Compound; Space group; System; Method; Remark; Result
Ti4Fe3Pd; P4/mmm; -; r2SCAN+rVV10; doubtful; "density of states within about 0.4 eV of the Fermi level 0.723 states/eV per atom; spin polarisation near the Fermi level -6.70 %; largest spin moment on one atom 1.995 μB"
(1 0 0)-oriented BaCoAuP surface; P4/nmm; film thickness 3.8 Å; HSE06 hybrid DFT; doubtful: it includes the strain energy of another functional's geometry; surface energy 0.9 J/m²
ZnPbF6; R-3; Au substituting for Zn, 1 in 4; DD-PBE0; doubtful; calculated widest gap near the Fermi level 3.640 eV
Sb2Se3; -; isolated sheet; HLE17; -; ionization energy 6.3 eV
In2SeS4; I4/m; -; B3LYP; -; calculated band gap 3.1 eV
TiCo3; -; (0001)-cut slab, around 8 angstroms thick, outermost titanium swapped out for tantalum; DFT-LDA; -; magnetic moment 0.6 μB per atom
LaZnAl2Si; I4mm; neutral vacant lanthanum site, 25-atom host supercell; HSE06 hybrid DFT; -; density of states within about 0.4 eV of the Fermi level 0.342 states/eV per atom
Ti3Ir4In; P4/mmm; neutral Ti vacancy (site 2 of 3), 32-atom cell, from the pure elements; PET-OMat-S (machine-learned potential); -; formation energy 1.7 eV
SnGeSi2O8; P-4; nitrogen substituting for oxygen (next to 1 Si), 1 out of 16; optB86b-vdW; -; "net spin moment of the cell 1 μB; largest spin moment on one atom 0.560 μB"
La6GeBi2Te3; C2/m; neutral native lanthanum interstitial, vs. pure elements, 36 atoms/cell; r2SCAN meta-GGA; -; formation energy 3.0 eV
Co2AgAl3; P4/mmm; -; DFT (PBEsol); -; "elastic constant C33 162.5 GPa; elastic constant C44 86.67 GPa; Poisson's ratio (Hill average) 0.302; longitudinal speed of sound in a polycrystal 6.055 km/s; transverse speed of sound in a polycrystal 3.227 km/s; elastic Debye temperature 458.7 K"
Sb2Te5; -; neutral Te vacancy (3-fold site) in a sheet, 35-atom cell, Sb-rich; SOGGA; doubtful: it includes the strain energy of another functional's geometry; formation energy 0.9 eV
Y2Co5Ni5; Pmmm; platinum substituting for cobalt (next to 3 Co and 5 Ni), 1 out of 10; DFT (PBEsol); -; "lattice constant a 3.956 Å; lattice constant b 4.823 Å; lattice constant c 8.387 Å; mean distance from the doped site to its 8 nearest neighbours 2.512 Å; change in volume per atom 1.810 %"
PtPdSi2; Pmc21; (010) surface, 18.0 Å film; r2SCAN meta-GGA; -; surface energy 2.1 J/m²
Hf6N2O; P-31m; -; optB88-vdW; -; density of states within about 0.4 eV of the Fermi level 0.664 states/eV per atom
(1 0 0)-oriented Fe6Ga2Al surface; C2/m; film thickness 7.9 Å; HSE06 hybrid DFT; -; calculated band gap 0.0 eV